First-principles data

Calculations on an In atom (bonded to 6 O; 3.66 Å from the defect) at an O vacancy (charge +2; the missing O was bonded to 1 In, 2 Ga and 1 Zn; nearest metals In at 2.4 Å, Ga at 2.5 Å, Zn at 2.7 Å, Ga at 2.8 Å and Zn at 3.2 Å) in amorphous In-Ga-Zn-O (In:Ga:Zn = 1:4:1) with LAK on r2SCAN geometries (remark: such values missed their lab check, which had only other elements; a learned potential made the glass; includes a lasting rearrangement of the glass) yield a ¹¹⁵In NQCC (C_Q) of -78 MHz.

Calculations on an ordered monolayer of the sulfonic acid C8H18O3S (R-SO3H → RSO3* + ½ H2, R = octyl) on bare Al(111) (4.84 molecules per nm², 1 per cell) with optB88-vdW on rev-vdW-DF2 geometries (remark: not checked against measurements; noisy by about 0.05 eV) yield a substrate workfunction (WF) before SAM deposition of 4.26 eV.

With RPBE//r2SCAN+rVV10, we obtain for the reaction In(CH3)2* → InCH3* + CH3* (decomposition of an adsorbed fragment; the group's CH3 moves to a surface In atom that is three or more bonds from its site, and its In atom bonds to a surface In atom that is bonded to its site) at two bonded surface atoms (In-CH3 and As-In(CH3)2) on otherwise clean InAs(110) (1.57 nm² cell) (remark: not checked against measurements) a reaction energy of 0.25 eV and a reaction energy for forming the product at the most favourable site found of 0.10 eV.

With r2SCAN+rVV10 on r2SCAN geometries, we obtain for an additional gallium atom in the amorphous La2O3 matrix (charge +3, mean over cells) (remark: not checked against measurements; a learned potential made the glass) a ΔE‡ for 10 Å migration from the lowest-energy site of 3.26 eV.

Calculations on the reaction Ir(cod)(Cp)* → Ir(cyclo[CCHCHCHCH])(cod)* + H* on Ir(211) precovered with 7.7 NH per nm² (1.82 nm² cell, cod: 1,5-cyclooctadiene) with harmonic transition-state theory on rev-vdW-DF2 (remark: this method missed its lab check on clean surfaces' barriers; an adsorbate's ring lies on the surface, and has nearly left its metal; may be too fast, as any rise to the separated fragments isn't counted) yield a log10 k_fwd (s⁻¹) at 200 °C of 5.5, a log10 k_fwd (s⁻¹) at 300 °C of 7.0 and a log10 k_fwd (s⁻¹) at 400 °C of 8.0.

Calculations on an O atom (bonded to 1 H at 0.96 Å and 1 Si at 1.61 Å with an angle of 115°; 3.1 Å from the defect's centre; 4.5 Å into the amorphous SiO2 from the interface) at a Si dangling bond (backed by two O and one Si) with added F (charge 0; 1.6 Å into the amorphous SiO2 from the interface) in a stack of Si(111)–SiO2 interface with PBEsol ΔSCF on HSE06 geometries (remark: atoms' shifts narrowly missed their lab check; one small model of the interface) yield a ΔBE (O 1s, same atom, with defect minus without) of -0.47 eV, an O 1s binding-energy shift excluding final-state screening, vs. the same atom with no defect of -0.39 eV and a ΔE_B^final(O 1s), screening term only, vs. the same atom without the defect of -0.08 eV.

Calculations on a Hf atom (bonded to 5 O at 1.92 to 2.17 Å; 2.3 Å from the defect's centre; 6.7 Å into the amorphous HfO2 from the interface) at an O vacancy (charge 0; 5.2 Å into the amorphous HfO2 from the interface) in a stack of a-HfO2/1L-WS2 heterostructure with r2SCAN ΔSCF on HSE06+D3(BJ) geometries (remark: atoms' shifts narrowly missed their lab check; one small model of the interface; the frozen core made Hf's shifts 21% too large in test molecules) yield a ΔBE (Hf 4f, same atom, with defect minus without) of -0.58 eV.

Calculations on an O atom (bonded to 1 In and 3 Zn; 3.15 Å from the defect) at an O vacancy (charge +2; the missing O was bonded to 1 In and 3 Zn; nearest metals Zn at 2.2 Å, Zn at 2.4 Å, Zn at 2.4 Å, In at 2.6 Å and Zn at 3.1 Å) in amorphous oxide of In and Zn in the atomic ratio 1:3 with LAK on r2SCAN geometries (remark: such values missed their lab check; a learned potential made the glass) yield a NQCC C_Q for ¹⁷O of 2.57 MHz.

With DFT-r2SCAN, we obtain for the Ga–Na complex (Ga_Si–Na_i) in quartz (silica) (space group P3221, #154) (charge 0) (remark: such values missed their lab check) an initial-state O 1s core-level shift ΔE_B with respect to the perfect crystal for the atom at 1.4 Å from the defect centre of -0.71 eV, an initial-state O 1s core-level shift ΔE_B with respect to the perfect crystal for the atom at 1.5 Å from the defect centre of -0.62 eV, an initial-state Si 2p core-level shift ΔE_B with respect to the perfect crystal for the atom at 2.7 Å from the defect centre of -0.31 eV, an initial-state O 1s core-level shift ΔE_B with respect to the perfect crystal for the atom at 2.7 Å from the defect centre of -0.97 eV, an initial-state Si 2p core-level shift ΔE_B with respect to the perfect crystal for the atom at 2.8 Å from the defect centre of -0.29 eV and an initial-state O 1s core-level shift ΔE_B with respect to the perfect crystal for the atom at 2.9 Å from the defect centre of -0.92 eV.

With ωB97M-V/SMD//B3LYP-D4, we obtain for the first transition state in the aqueous cleavage of the Ge-Ge bond of Ge(OH)3-GeH3 (a cluster model of germanium) by HF2⁻ with NH4⁺ (3 further explicit waters, etchant at 1 mol/L, its parts already together, associative path; at this point: Ge-F forms and H transfer) a Wiberg bond order between the central Ge and the leaving Ge of 0.91, a net atomic charge of the germanium centre from intrinsic atomic orbitals of 1.35 e, an IAO partial charge of the leaving germanium atom of 0.27 e and a forming-bond Ge–F Wiberg index of 0.09.

With RPBE, we obtain for a regular As-As bond near the Al2O3/As-terminated In0.5Ga0.5As(001) interface (1.2 Å into the In0.5Ga0.5As from interface 2, the lower As-terminated (001) face of In0.5Ga0.5As against Al2O3, total charge 0, reaction: among the atoms of As-As + HF, a step that breaks As-H, As-As and Al-F and forms As-As, As-H, Al-O, Al-F, O-Al and Al-F) (remark: one path at one site in one model; not checked against measurements) a reaction energy, ΔE of -0.81 eV.

With r2SCAN on HSE06 geometries, we obtain for the Hf–Si complex (HfAl–SiAl) in aluminum nitride (charge -1, spin 1/2, about Cs symmetry, nucleus: N with 1 Si at 1.87 Å and 3 Al at 1.90 to 1.92 Å, 3.95 Å from the atom with the most spin, mean of 2 alike) (remark: in a test radical the isotropic part was over 25% off the all-electron value) an a_iso(¹⁴N) of 13.1 MHz and a dipolar hyperfine coupling T of ¹⁴N (A∥ = A_iso + 2T) of 1.20 MHz.

Calculations on SiBr3Cl* → SiBr2Cl* + Br* on Si-terminated HfSi(210) (b < c < a) with harmonic transition-state theory on RPBE//rev-vdW-DF2 yield a log10 of the backward rate constant in site⁻¹ s⁻¹ at 300 °C and unit coverages of -8.2 and a log10 of the reactive sticking coefficient at 300 °C of -7.7.

With r2SCAN+rVV10, we obtain for one lead atom on an unsupported 1T-phase TiS2 monolayer with one sulfur vacancy on the upper side (where it lands from above) (remark: this method missed its lab check) a height above the mid-plane of the sheet of 2.44 Å.

Calculations on a Si dangling bond (three O back-bonds) near the interface of nitrided SiO2 on Si0.75Ge0.25(110), the Si0.75Ge0.25 being strained to Si (6.1 Å into the amorphous SiO2 from interface 1, total charge 0, reaction: Si• + H2O → Si-OH + H) with r2SCAN + harmonic transition-state theory (remark: one path at one site in one model; the bonds that change differ from those named; only one step of a longer route, starting from an intermediate; the products have a lower arrangement; only H's modes are counted; no tunnelling; not checked against measurements) yield a reverse H/D kinetic isotope effect at 125 °C of 1.3 and a reverse H/D kinetic isotope effect at 400 °C of 1.4.

Calculations on a substitutional Rh impurity at the Ga site (RhGa) in β-gallium oxide (octahedral Ga site, neutral, 1e20 defects/cm³) with PBEsol (partly with r2SCAN force constants) + T-matrix and Boltzmann transport (remark: the same calculation in r2SCAN missed its lab check) yield an average inverse phonon lifetime due to defects at 1.5 THz of 0.56 ns⁻¹, an average inverse phonon lifetime due to defects at 2 THz of 2.0 ns⁻¹, an average inverse phonon lifetime due to defects at 3 THz of 7.8 ns⁻¹, an average inverse phonon lifetime due to defects at 4 THz of 22 ns⁻¹ and an average inverse phonon lifetime due to defects at 6 THz of 30 ns⁻¹.

Calculations on the Ag interstitial (Ag_i) in stibnite antimony trisulfide (space group Pnma, #62) with r2SCAN+rVV10 yield a Q_Bader(Ag), q = +3 of 0.44 e, a Q_Bader(Ag), q = +1 of 0.38 e and a Q_Bader(Ag), q = -1 of 0.17 e.

With HSE06 on r2SCAN+rVV10 geometries, we obtain for a free-standing (100) film of 6 cation layers cut from antipolar orthorhombic (Pbca) Hf0.5Zr0.5O2 (indexed on a 10.0 × 5.2 × 5.1 Å cell, Hf and Zr in alternate planes, with 1 HCl taken up on each face per 27 Å² cell) (remark: not checked against measurements; sensitive to the arrangement of H; the k-mesh can miss a band edge) a VBM depth below the mean vacuum level of the two faces of 8.35 eV, a χ (mean of both faces) of 3.37 eV and a theoretical VBM–CBM gap (counting any surface states) of 4.98 eV.

With DFT-r2SCAN, we obtain for a substitutional N impurity at the O site (NO) in sapphire (alumina) (net spin 1 μB at charge 0 and 0 μB at charge -1) (remark: from an extrapolated curve; such barriers missed their lab check, and real ones can be far lower) a classical hole capture barrier at charge -1 from the configuration coordinate diagram of 0.15 eV.

Calculations on a substitutional La impurity at the Zr site (LaZr) in monoclinic zirconia (space group P21/c, #14) (charge +2, spin 3/2, about C1 symmetry, nucleus: Zr with 7 O at 2.01 to 2.35 Å, 7.51 Å from the atom with the most spin) with DFT-HSE06 (remark: a lower, rearranged state exists; the isotropic part is numerically unsure by about 3 MHz; the isotropic part lacks core polarization) yield a ⁹¹Zr principal hyperfine coupling constant of smallest magnitude of 4.20 MHz, an intermediate-magnitude principal value of the ⁹¹Zr hyperfine tensor of 5.25 MHz and a zirconium-91 principal hyperfine coupling (largest in magnitude) of 5.76 MHz.

Calculations on an I atom (bonded to Zn of the surface; accepting an H bond from O; one of 2 alike) of reacted SiH2I2 (split into SiH2 (on O) and 2 × I (on Zn)) on hydroxylated wurtzite ZnO(0001), with 5.6 bridging OH per nm² (coverage 0.92 per nm²) with PBEsol ΔSCF on r2SCAN+rVV10 geometries (remark: its lab check passed, but had no case like this; the slab has an unscreened polarization field; the slab's own field lowers the top's lines by roughly 0.2 eV against the substrate's; other products may be lower) yield an I 3d5/2 BE (vs. E_vac of the adsorbate-free surface, one-point calibration to experiment) of 622.63 eV.

Calculations on free-standing single layer of 1T-HfS2 with one adsorbed lithium atom with r2SCAN+rVV10 + SOC (remark: a shallow level, mostly set by the cell's size; depends on the cell's size; such values missed their lab check) yield a trap level E_t − E_v (0/+) of 1.34 eV, a donor ionization energy (0/+) of 0.22 eV and a CTL (+1/0) w.r.t. vacuum of -5.30 eV.

Calculations on the first saddle point on the reaction path for Al–P bond rupture by HCl in water-solvated Al(OH)2(H2O)-PH2 (cluster model for AlP) (3 further explicit waters, etchant at 1 mol/L, its parts already together, a path on which the metal first binds the new group; at this point: Al-Cl forms) with B3LYP-D4/C-PCM yield an internuclear distance of the scissile Al–P bond to the leaving group of 2.348 Å, an imaginary frequency magnitude of 60 cm⁻¹, a d(Al–Cl) of the forming bond of 3.092 Å and an entering group–reaction centre–leaving group angle of 81 degrees.

Calculations on an O atom (bonded to 1 In and 2 Ga; 3.00 Å from the defect) at interstitial H (charge +1; as a hydroxyl; nearest metals Ga at 2.3 Å, Ga at 2.4 Å, In at 2.5 Å, Ga at 3.0 Å and In at 3.0 Å) in amorphous oxide of In and Ga in the atomic ratio 1:2 with DFT-r2SCAN (remark: not checked against measurements; a learned potential made the glass; without the cell's charged background, about 0.2 eV higher per unit of positive charge; with the core hole its sign may differ) yield a ΔE_B(O 1s, initial state) with respect to the pristine-film O average of 0.25 eV and an O 1s BE shift (initial state only, same atom, defective minus pristine) of -0.19 eV.

Calculations on gaseous Cr(CO)5(NCMe) (name: (acetonitrile)pentacarbonylchromium) with PBE0-D3(BJ)//ωB97X-D3(BJ) (remark: not checked against measurements; the double hybrid and the other functionals disagree) yield an IP_vert of 7.35 eV and an ionization energy (adiabatic) of 7.09 eV.

Calculations on an O atom (bonded to 3 Zn; to 1 Ga and 2 Zn without the defect; 1.54 Å from the defect) at interstitial H (charge -1; as a hydroxyl; nearest metals Zn at 2.2 Å, Zn at 2.3 Å, Zn at 2.4 Å, Zn at 2.5 Å and Zn at 2.8 Å) in amorphous Ga-Zn oxide (Ga:Zn = 1:1) with LAK on r2SCAN geometries (remark: such values missed their lab check; a learned potential made the glass; metals trap two of the electrons; includes a lasting rearrangement of the glass) yield a NQCC C_Q for ¹⁷O of 2.66 MHz.

Calculations on a Cl atom (bonded to Ge; one of 3 alike) of intact adsorbed GeCl4 on Ru(0001), with a quarter layer of O in hcp hollows (2×2) (coverage 0.99 per nm²) with r2SCAN on r2SCAN+rVV10 geometries (remark: at best metastable, as a reacted form is lower) yield a ground-state Bader charge of Cl of -0.47 e, a Q_Bader of Cl (final state, incl. core-hole charge) of 0.06 e, a ΔN_Bader of the adsorbate (core-hole state minus ground state, overestimates charge transfer) of 0.83 and a spread of initial-state Cl 2p3/2 binding-energy shifts over like sites (maximum minus minimum) of 0.12 eV.

Calculations on the etch step NF3(g) → F (on 1 Zn) + NF2 (on 1 S) (NF3 breaking its N-F bond) on bare ZnS(110) (zinc-blende phase) (1.22 nm² cell) with transition-state theory on rev-vdW-DF2//r2SCAN+rVV10 (remark: not checked against measurements) yield a log10(rate/s⁻¹) per free site, from the gas at 1 Torr and 25 °C of 0.2, a log10(rate/s⁻¹) per free site, from the gas at 1 Torr and 250 °C of 0.8, a log10(rate/s⁻¹) per free site, from the gas at 1 Torr and 600 °C of 1.4, a common logarithm of the elementary-step rate constant in s⁻¹ at 25 °C, referenced to the adsorbed state of 8.6 and a common logarithm of the elementary-step rate constant in s⁻¹ at 250 °C, referenced to the adsorbed state of 10.0.

Calculations on P on N's site next to interstitial N in wurtzite GaN (space group P63mc) (charge -1, C1 symmetry, local vibrational mode: the highest of 3 found about its light atoms, shared by the defect's P and N) with DFT-r2SCAN yield a mode frequency (harmonic) of 963 cm⁻¹ and a localised-mode wavenumber in the harmonic approximation for ¹⁵N rather than ¹⁴N on the defect's N site of 939 cm⁻¹.

Calculations on an O atom (bonded to 1 In, 1 Ga and 1 Zn; 3.39 Å from the defect) at an O vacancy (charge 0; the missing O was bonded to 3 In; nearest metals In at 1.8 Å, In at 2.0 Å, In at 2.5 Å, Zn at 3.4 Å and Ga at 3.5 Å) in amorphous In-Ga-Zn-O (In:Ga:Zn = 2:3:1) with LAK on r2SCAN geometries (remark: such values missed their lab check; a learned potential made the glass) yield a NQCC C_Q for ¹⁷O of 3.38 MHz.

With DFT-r2SCAN, we obtain for an O atom (bonded to 1 In, 1 Ga and 1 Zn; 3.03 Å from the defect) at interstitial H (charge -1; as a hydroxyl; nearest metals Ga at 2.4 Å, Ga at 2.4 Å, Zn at 2.6 Å, Ga at 3.2 Å and Ga at 3.3 Å) in a-InGaZnO4 obtained at a quenching rate of 3 K ps⁻¹ (remark: not checked against measurements; a learned potential made the glass; it may ionize in a larger cell; metals trap two of the electrons, and in HSE06 such forms are almost never as stable as charge +1; without the cell's charged background, about 0.2 eV higher per unit of positive charge; with the core hole its sign may differ) a ΔE_B(O 1s, initial state) with respect to the pristine-film O average of -0.01 eV and an O 1s BE shift (initial state only, same atom, defective minus pristine) of 0.08 eV.

With transition-state theory on RPBE with r2SCAN+rVV10's prefactor, we obtain for the isolated Au adatom on Ag(111) at an A step (square microfacet) (remark: the same calculation in r2SCAN+rVV10 missed its lab check on barriers; the prefactor is assumed, and may be tenfold off) a step-down rate per path via exchange with a step-edge atom at 25 °C of 7.4e+07 s⁻¹, a step-down rate per path via exchange with a step-edge atom at 100 °C of 5.1e+08 s⁻¹, a step-down rate per path via exchange with a step-edge atom at 250 °C of 4.7e+09 s⁻¹ and a step-down rate per path via exchange with a step-edge atom at 400 °C of 1.6e+10 s⁻¹.